First-principles data

non-crystalline In-Zn oxide of metal composition In:Zn = 1:2, In atom (neighbours O at 2.09, 2.16, 2.17 and 2.17 Å; nearest metal Zn at 2.99 Å; 1.67 Å from the defect) with the most spin in its sphere at an O vacancy (charge +1; the missing O was bonded to 2 In and 2 Zn; nearest metals In at 1.7 Å, Zn at 2.2 Å, Zn at 2.5 Å, In at 2.6 Å and Zn at 2.9 Å) by r2SCAN (remark: a learned potential made the glass; it may ionize in a larger cell; this form is never the stable one in HSE06) => s-projected atomic spin population (PAW sphere) 0.086 electrons, p-orbital spin population in the atom's PAW sphere 0.080 electrons, net spin of d character in the atom's projector augmented-wave sphere 0.009 electrons
single K atom on freestanding 1T-TiS2 monolayer with one S vacancy in the top S layer, where it lands from below by r2SCAN+rVV10 => net Bader charge of K 0.90 e, m_Hirshfeld(K) 0.00 μ_B, total spin moment of the cell 3 μ_B, closest K–S distance 3.07 angstrom
amorphous phase of Ta2N, melt-quenched, atoms at rest by LDA + Kubo-Greenwood on PBEsol geometries (remark: the same calculation in r2SCAN missed its lab check on glasses; a learned potential made the glass) => residual resistivity ρ0 198 μΩ cm
the reaction Ti(HN(CH3)2)(N(CH3)2)(NH)* → Ti(N(CH3)2)(NH)* + HN(CH3)2* on N/Ti-terminated TiN(100) by RPBE//rev-vdW-DF2 => energy barrier for the surface reaction from the adsorbed initial state 0.71 eV
neutral F atom interacting with a neutral Tl atom in vacuum, lowest electronic state found, head-on collision, by centre-of-mass energy by scalar-relativistic r2SCAN (remark: not checked against measurements) => distance of closest approach at 300 eV 0.739 angstrom, distance of closest approach at 1000 eV 0.520 angstrom, distance of closest approach at 3000 eV 0.3527 angstrom
amorphous InGaZnO4 quenched at 3 K/ps, Zn atom (with a share of the trapped electrons; neighbours O at 1.93, 2.05 and 2.20 Å; nearest metal Ga at 2.39 Å; 4.01 Å from the defect) at interstitial H (charge -1; as a hydroxyl; nearest metals Ga at 2.4 Å, Zn at 2.5 Å, Zn at 2.6 Å, In at 2.7 Å and In at 2.8 Å) by r2SCAN (remark: a learned potential made the glass; metals trap two of the electrons, and in HSE06 such forms are almost never as stable as charge +1; includes a lasting rearrangement of the glass) => increase in s-electron count within the atomic sphere relative to the same atom without the defect 0.09
bare (110)-oriented tungsten surface, O atom (bonded to C, and to W of the surface; accepting an H bond from O) of intact adsorbed acetylacetone (enol), coverage 0.88 per nm² by r2SCAN on r2SCAN+rVV10 geometries => ground-state Bader charge of O -1.16 e, Bader charge on core-ionised O, counting the hole's positive charge -0.74 e, adsorbate Bader electron gain in the core-hole state (overstates charge transfer) 0.69
clean Si(001)-(2×1) under −3.0% biaxial strain, reaction Si2H6(g) → SiH3* + SiH3* (dissociative adsorption; the two halves go to facing atoms of two dimer rows) at whichever two nearby dimer atoms give the lowest path (bare Si and bare Si), 2.22 nm² cell by rev-vdW-DF2//r2SCAN+rVV10 (remark: not checked against measurements) => ΔE_ads before reaction (negative if bound) -0.60 eV, energy of the product at the best site found, relative to the separated reactants -2.31 eV
gas-phase reaction CoCp(CO)2 + H2O → Co(OH)(CO)2 + CpH by transition-state theory on ωB97M-V//PBE0-D3(BJ) (remark: not checked against measurements; the products need a change of spin; the barrier from the reactants' complex may be much higher) => log10 of the pseudo-first-order rate constant in s⁻¹ at 100 Pa of co-reactant and 200 °C -15.9, log10 of the pseudo-first-order rate constant in s⁻¹ at 100 Pa of co-reactant and 300 °C -12.7, log10 of the pseudo-first-order rate constant in s⁻¹ at 100 Pa of co-reactant and 400 °C -10.4
sinoite (Si2ON2), N-site C by HSE06 (remark: the carriers may be the host's own; a charge may not be stable; not checked against measurements) => most positive stable charge state 1 e
Al(CH3)3Cl* dissociation into Al(CH3)2Cl* and CH3* on the Al/Sc-terminated Al3Sc(111) surface by harmonic transition-state theory on RPBE//rev-vdW-DF2 (remark: an adsorbate has partly split) => log₁₀ of the forward rate constant kf (s⁻¹) at 200 °C 5.7, log₁₀ of the forward rate constant kf (s⁻¹) at 300 °C 6.8, log₁₀ of the forward rate constant kf (s⁻¹) at 400 °C 7.5
Cl-adsorbed Ir(111) (θ = 15.7 Cl/nm², initially adsorbate-free surface), 0.76 nm² cell by r2SCAN+rVV10 (remark: a rebuilt layer, which a real surface needn't reach) => ⟨q_Bader⟩ before modification, lifted surface Ir bonded to 6 added Cl -0.07 e, final mean Bader charge on lifted surface Ir with 6 bonds to added Cl 1.11 e